bare Ru(0001) versus amorphous Si3N4 with 4.3 NH2 and 4.3 NH per nm², initial uptake of bis(2,4-dimethylpentadienyl)ruthenium after the inhibitor (dimethylamino)trimethylsilane (100 Pa; a layer with a one-molecule gap in each cell wherever it stays), precursor at 10 Pa by transition-state theory on optB88-vdW//r2SCAN+rVV10 (no better than guessing on published processes) (remark: r2SCAN+rVV10 missed its lab check on sticking probabilities; first steps on ideal surfaces, not a film's selectivity; one patch of a glass that a learned potential made; the slab has a lower form; this approach missed its lab check on selectivity; uptake on Ru(0001) may be too high) → orders of magnitude by which uptake on Ru(0001) is faster than on Si3N4 at 150 °C 10.4, orders of magnitude by which uptake on Ru(0001) is faster than on Si3N4 at 250 °C 8.1, orders of magnitude by which uptake on Ru(0001) is faster than on Si3N4 at 350 °C 6.8
β-Si3N4(0001) with 6.0 NH2 and 6.0 NH per nm², etch step (*N)SiF3 + H2O(g) + H2O(g) → *NH + H2O(g) + SiF3(OH)(g) (H2O breaking the last Si-N back bond, with a second H2O as the proton's relay; once the site has reacted with 2 HF; the site also has a dative bond), 1.50 nm² cell by transition-state theory on ωB97M-V//r2SCAN+rVV10 (remark: r2SCAN+rVV10 missed its lab check on barriers; a higher saddle may lie on the way; other bonds change too; the reference surface relaxed to a lower form) → log10 of the rate constant (s⁻¹) from the adsorbed state at 25 °C -7.5, log10 of the rate constant (s⁻¹) from the adsorbed state at 250 °C 0.0, log10 of the rate constant (s⁻¹) from the adsorbed state at 600 °C 3.9
alpha-quartz SiO2 (P3221), As on Si's site next to a vacancy of O, charge 0, spin 1/2, about C1 symmetry, nucleus: Si with 3 O at 1.62 to 1.63 Å, with the most spin by r2SCAN on HSE06 geometries (remark: the isotropic part lacks core polarization) → A_iso(²⁹Si) -1019 MHz, ²⁹Si anisotropic HFCC A_aniso (A∥ = A_iso + 2A_aniso) -48.5 MHz
amorphous Ga-Zn-O with Ga:Zn = 5:1, Ga atom (bonded to 5 O; 3.59 Å from the defect) at interstitial H (charge +1; as a hydroxyl; nearest metals Ga at 2.5 Å, Zn at 2.6 Å, Ga at 2.8 Å, Ga at 3.4 Å and Zn at 3.5 Å) by r²SCAN (remark: not checked against measurements; a learned potential made the glass; includes a lasting rearrangement of the glass; without the cell's charged background, about 0.2 eV higher per unit of positive charge; with the core hole its sign may differ) → initial-state contribution to the Ga 1s binding energy shift from the average over Ga atoms in the defect-free film -0.20 eV, initial-state gallium 1s core-electron binding energy minus that of the same atom without the defect 0.02 eV
pristine Cu(111), Br atom (bonded to Al) of intact adsorbed AlBr3, adsorbate coverage of 1.14 per nm² by RPBE ΔSCF on r2SCAN+rVV10 geometries (remark: not checked against measurements) → ΔBE(Br 3d5/2) vs. Br bonded to Al in AlBr3(g) (adsorbate-free surface work function Φ added) -2.69 eV
a-Ga2O3, Ga atom (bonded to 4 O; to 5 O without the defect; 2.45 Å from the defect) at an O vacancy holding one H (charge -1; as H on metal; the missing O was bonded to 3 Ga; nearest metals Ga at 1.6 Å, Ga at 1.9 Å, Ga at 2.4 Å, Ga at 3.2 Å and Ga at 3.5 Å) by r²SCAN (remark: not checked against measurements; a learned potential made the glass; metals trap two of the electrons, and in HSE06 such forms are almost never as stable as charge +1; without the cell's charged background, about 0.2 eV higher per unit of positive charge; with the core hole its sign may differ) → initial-state contribution to the Ga 1s binding energy shift from the average over Ga atoms in the defect-free film -0.29 eV, initial-state gallium 1s core-electron binding energy minus that of the same atom without the defect 0.26 eV
first-order saddle point on the gas-phase potential energy surface for Si(OCH3)3(CH2CH2CH3) + Si(OH)2(OSiH3)2 → Si(OCH3)2(CH2CH2CH3)(OSi(OH)(OSiH3)2) + CH3OH, singlet path; second reactant: a molecular model of a geminal silanol; surface modeled: silica by ωB97X-D3(BJ) → distance between the Si and O atoms of the bond being broken 1.82 angstrom, Mayer bond order of the scissile silicon–oxygen bond 0.80, distance between the H and O atoms of the bond being broken 1.26 angstrom, Mayer bond order of the scissile hydrogen–oxygen bond 0.35, r(Si–O) for the bond being formed 1.95 angstrom, Si–O Mayer bond order (forming bond) 0.67
gas-phase reaction MoO2Br2 + cyclo[OSiH2OSiH2OSiH2] → MoO2(OSiH2OSiH2OSiH2Br)Br, second reactant: a molecular model of a siloxane ring of three Si; surface modeled: silica by ωB97X-D3(BJ) → R_Mo–Br (reacting bond in reactant 1) 2.38 angstrom, Mayer bond index for the Mo-Br bond that reacts in the first reactant 1.03, Hirshfeld charge of Mo in the first reactant 0.83 e, R_Si–O (reacting bond in reactant 2) 1.64 angstrom, Mayer's bond order for the reacting silicon-oxygen bond in the second-listed reactant 1.11, partial atomic charge (Hirshfeld) on the reacting silicon of the second reactant 0.51 e
freestanding (001)-oriented HfO2 thin film 12 cation layers thick, cut from the ferroelectric orthorhombic Pca2_1 phase, polar axis ∥ c, adsorbate-free, P+ and P− faces refer to the as-cut slab by r2SCAN+rVV10 (remark: not checked against measurements; the film left that phase as it relaxed, and what it became depends on the search; the phase may yet survive in DFT; a lower form may have been missed) → ⟨d_bond⟩ in cation layer 1 from the P+ face 2.049 angstrom, ⟨d_bond⟩ in cation layer 2 from the P+ face 2.101 angstrom, ⟨d_bond⟩ in cation layer 3 from the P+ face 2.102 angstrom, ⟨d_bond⟩ in cation layer 4 from the P+ face 2.122 angstrom, ⟨d_bond⟩ in cation layer 5 from the P+ face 2.121 angstrom, ⟨d_bond⟩ in cation layer 6 from the P+ face 2.122 angstrom
a-InGaZnO4 (low density, 5.24 g/cc), Zn atom (neighbours O at 1.89, 1.92 and 1.92 Å; H at 1.68 Å; nearest metal Ga at 2.82 Å; 1.68 Å from the defect) at an O vacancy holding two H (charge +1; as two H on metals; the missing O was bonded to 2 In and 2 Zn; nearest metals In at 2.0 Å, In at 2.2 Å, Zn at 2.2 Å, Zn at 2.3 Å and Ga at 3.4 Å) by LAK on r2SCAN geometries (remark: a learned potential made the glass; this form is never the stable one in HSE06) → s-orbital spin population in the atom's PAW sphere -0.009 electrons, p contribution to the atom's net spin in its projector augmented-wave (PAW) sphere 0.013 electrons, atomic d spin population ρ_d within the PAW radius 0.091 electrons
H-precovered 4H-SiC(0001) surface with bilayer steps, bare only where the reaction needs open sites, reaction SiH2(g) → SiH2* (addition to dangling bonds; the Si atom bridges the two sites) at two neighbouring atoms of a step's edge (bare C and bare C), A = 2.62 nm² per surface cell by r2SCAN+rVV10 → zero-point correction to E_a from the adsorbed state -0.02 eV
gas-phase dissociation Cu(NEtMe) → Cu + NEtMe by CCSD(T)//ωB97X-D3(BJ) (remark: not checked against measurements) → bond dissociation energy (BDE) at 0 K 2.16 eV
amorphous multicomponent oxide with In, Ga and Zn cations in a mole ratio of 1:3:2, O atom (bonded to 3 In and 1 Zn; 2.60 Å from the defect) at interstitial H (charge +1; as a hydroxyl; nearest metals Ga at 2.3 Å, Zn at 2.7 Å, In at 2.7 Å, Ga at 2.9 Å and In at 2.9 Å) by HSE06 on r2SCAN geometries (remark: such values missed their lab check; a learned potential made the glass; the sign means little, as η is near 1) → C_Q(¹⁷O) -1.99 MHz
anatase polymorph of TiO2, I41/amd film, (001) orientation, biaxial strain of -0.5%, a ≤ b along the ideal anatase axes by r2SCAN+rVV10 (remark: this method missed its lab check; r2SCAN+rVV10 missed a lab check of how strain shifts anatase's soft mode) → frequency of the a-polarised soft phonon 249 cm-1, soft-mode frequency along the b axis 249 cm-1, soft-mode frequency along the c axis 337 cm-1, fraction of the a-axis ionic permittivity due to the soft mode 0.78, proportion of the ionic dielectric response along b arising from the soft phonon 0.78, soft-mode fraction of the ionic dielectric constant along c 1
(La, Al) co-substituted perovskite CaTiO3 (2 La on Ca sites and 2 Al on Ti sites per 8 formula units), one quasirandom arrangement, vanishing stress tensor, sp. gr. P1, pseudocubic directions labeled so that a ≤ b ≤ c by PBEsol on r2SCAN+rVV10 geometries (remark: not checked against measurements) → average Born effective charge of La along the a axis 3.98 e, ⟨Z*_bb⟩ of La 3.98 e, mean lanthanum Born dynamical charge along c 4.43 e, average Born effective charge of Ca along the a axis 2.58 e, ⟨Z*_bb⟩ of Ca 2.58 e, mean calcium Born dynamical charge along c 2.52 e
substitutional defect Sc_Mo in an unsupported 2H-MoS2 sheet one monolayer thick by r2SCAN+rVV10 (remark: such values missed their lab check) → E(+1/0) - E_VBM -0.16 eV, E_CBM - E(+1/0) 1.93 eV, ε(+1/0) vs. vacuum -6.32 eV, E(0/-1) - E_VBM 0.77 eV, E_CBM - E(0/-1) 1.00 eV, ε(0/-1) vs. vacuum -5.39 eV
HfZrO4 (Pc), F on O's site next to a vacancy of Zr, polar orthorhombic phase, Hf and Zr in alternate (001) planes, charge -1, on the O site with 2 Hf at 2.04 to 2.13 Å and 1 Zr at 2.17 Å, atom: F with 2 Hf at 2.06 to 2.13 Å and 3 O at 2.61 to 2.66 Å, part of the defect by PBEsol ΔSCF on r2SCAN geometries (remark: such values missed their lab check, which had only other elements) → ΔE_B(F 1s) relative to F_O (q = +1) -0.99 eV
gaseous HfCp(NMe2)2⁺, singlet, cation of: (cyclopentadienyl)bis(dimethylamido)hafnium by ωB97X-D3(BJ) → minimum Hf–C distance between central atom and ligand 2.439 angstrom, maximum centre-to-ligand Hf–C distance 2.504 angstrom, minimum Hf–N distance between central atom and ligand 1.978 angstrom, maximum centre-to-ligand Hf–N distance 2.011 angstrom, minimum Cp–Hf–N angle 112 degrees, maximum Cp_cent–Hf–N angle 122 degrees
amorphous In-Ga-Zn oxide (In:Ga:Zn = 1:2:1), O atom (bonded to 1 In and 2 Ga; 2.61 Å from the defect) at an O vacancy holding one H (charge -1; as H on metal; the missing O was bonded to 1 In, 2 Ga and 1 Zn; nearest metals Ga at 1.8 Å, In at 2.0 Å, In at 2.2 Å, Zn at 2.5 Å and In at 3.2 Å) by HSE06 on r2SCAN geometries (remark: such values missed their lab check; a learned potential made the glass; the structure isn't a minimum in HSE06; metals trap two of the electrons, and in HSE06 such forms are almost never as stable as charge +1) → C_Q(¹⁷O) 6.48 MHz
gaseous PtOF2⁻, doublet, anion of: difluorooxoplatinum by ωB97M-V//ωB97X-D3(BJ) → quartet–doublet electronic energy gap (E_Q − E_D) 0.40 eV
one Xe atom on free-standing monolayer h-BN with a triangular nine-atom hole (six B and three N) whose 9 rim atoms each carry one H by transition-state theory on HSE06-D3(BJ) on r2SCAN+rVV10 geometries (remark: not checked against measurements; rough, by a factor of ten or more; no tunnelling) → log10 of the through-sheet barrier-crossing rate (s⁻¹ per pore, from the gas phase at 1 bar, 25 °C) -0.3, log10 of the through-sheet barrier-crossing rate (s⁻¹ per pore, from the gas phase at 1 bar, 400 °C) 3.3
6-cation-layer rutile (P42/mnm) SnO2(101) slab in vacuum, HF uptake: 1 per 27 Å² per face by r2SCAN+rVV10 (remark: not checked against measurements) → average M–OH bond length for surface OH coordinated to 2 cations 2.08 angstrom, avg. OH Bader charge (at the surface, bound to 2 cations) -0.59 e
diamond cubic Si (Fd-3m), interstitial Re, in its lowest form at each charge by DD-r2SCAN → relaxation volume for q = +1, E_F at the VBM 1.9 Å³, relaxation volume (charge state +1, electron reservoir at the CBM) -0.8 Å³, dE_f/dε_∥ ((001) biaxial strain, tension positive, charge state +1, E_F = E_VBM) -15 meV/%, ∂E_form/∂ε for [110] uniaxial loading with free lateral relaxation, tensile strain positive, charge +1, Fermi energy at the VBM -7 meV/%
gas-phase DEA reaction BiF5 + e⁻ → BiF4 + F⁻ by B2GP-PLYP-D3(BJ)//ωB97X-D3(BJ) (remark: not checked against measurements) → thermochemical threshold at 0 K -0.75 eV
(NH2 + H)/AlN(10-10) (one Al-NH2 bond per top Al, one N-H bond per top N), surface N atom (bonded to 2 H and Al, and to Al of the adsorbate; donating an H bond to N; level with the adsorbate-free surface's top heavy atom) beside the adsorbed product of the step N-H* + N-AlMe2* → (N)2AlMe* + CH4 (earlier: AlMe3 monomer binds at N-H and loses Me as CH4), adsorbate coverage of 1.08 per nm² by r2SCAN ΔSCF on r2SCAN+rVV10 geometries (remark: its lab check passed, but had no case like this; the product may have lower forms) → N 1s BE (vs. E_vac of the adsorbate-free surface, one-point calibration to experiment) 402.93 eV, N 1s chemical shift referenced to the substrate's own N 1s line 2.06 eV, initial-state contribution to the substrate-referenced nitrogen 1s binding-energy shift 0.96 eV, final-state component of the N 1s CLS (referenced to the substrate line) 1.10 eV
ferroelectric t-KNbO3(001) (P4mm) between (001)-oriented gold plates with no voltage across them, 17 cation planes thick, ending in NbO2, fcc Au strained to fit the film, abrupt single-domain model, planes counted from the interface that the polarization points away from by r2SCAN+rVV10 (remark: not checked against measurements) → average Bader charge of the cations in cation plane 1 2.77 e, average Bader charge of the cations in cation plane 2 0.83 e, average Bader charge of the cations in cation plane 3 2.86 e, average Bader charge of the cations in cation plane 4 0.83 e, average Bader charge of the cations in cation plane 5 2.86 e, average Bader charge of the cations in cation plane 6 0.83 e
gas-phase reaction GeH3(iPr) → GeH2 + C3H8 by transition-state theory on r2SCAN-D4//PBE0-D3(BJ) (remark: not checked against measurements) → log10 of the high-pressure-limit unimolecular rate constant k∞ in s⁻¹ at 200 °C -11.5, log10 of the high-pressure-limit unimolecular rate constant k∞ in s⁻¹ at 300 °C -7.1, log10 of the high-pressure-limit unimolecular rate constant k∞ in s⁻¹ at 400 °C -4.0
GaN (wurtzite), Mg content 16.7% and Zr content 16.7% of cation sites, (0001) film, biaxial strain ε = +2%, one quasi-random cation arrangement in a Ga32Mg8Zr8N48 cell by r²SCAN (remark: not checked against measurements) → thickness-mode electromechanical coupling coefficient kt² 16.4 %
conversion of one MoCl4(g) with 4 HI(g) to Mo(s), releasing 2 I2(g) and 4 HCl(g) by RPBE//rev-vdW-DF2 (remark: this method missed its lab check, putting depositions too far uphill) → ΔE_elec of reaction 0.84 eV, free energy of reaction, ΔG_r, at 200 °C and a partial pressure of 1 bar for each gas 0.51 eV, free energy of reaction, ΔG_r, at 300 °C and a partial pressure of 1 bar for each gas 0.42 eV, free energy of reaction, ΔG_r, at 400 °C and a partial pressure of 1 bar for each gas 0.34 eV
Ge–Ge bond oxidation in GeH2(GeH3)-GeH3 (a germanium cluster model) by Cl2 in aqueous solution, 3 extra explicit waters, c(etchant) = 1 mol/L, oxidation in one step by r2SCAN-D4/SMD//B3LYP-D4 (remark: this method missed its lab check) → reactant-complex free energy at 25 °C, referenced to the free reactants 30.2 kJ mol⁻¹, Gibbs energy of the transition state relative to the separated reactants (2 Ge-Cl bonds form, Ge-Ge breaks and Cl-Cl breaks, 25 °C) 61.8 kJ/mol, G_rel of the product complex (25 °C, reference: infinitely separated reactants) -253.9 kJ mol⁻¹
wurtzite Al0.75Sc0.25N with La on 16.7% of the cation sites, (0001) film at +1% biaxial strain, one quasi-random Al28Sc12La8N48 cell by PBEsol (remark: the same calculation in r2SCAN+rVV10 missed its lab check) → thickness-mode electromechanical coupling coefficient kt² 17.7 %
aqueous cleavage of the Sn-O bond of Sn(OH)3-OGa(OH)2(H2O) (a cluster model of an oxide of In, Ga, Zn or Sn, such as IGZO or ITO) by HCl, microsolvated by 3 additional H2O, c(preassociated etchant) = 1 mol/L, entering ligand first adds to the metal center by r2SCAN-D4/SMD//B3LYP-D4 (remark: this method missed its lab check; the change with temperature is unreliable; the metal has fewer neighbors than in many solids, so may react far more easily than its film; the metal may hold too few waters; ωB97M-V's barriers on metals are below measured ones; forms with a further bridge, which can be much lower, were left out) → log10 k (Eyring, per bond, k in s⁻¹, 80 °C, 1 M preassociated etchant) 5.7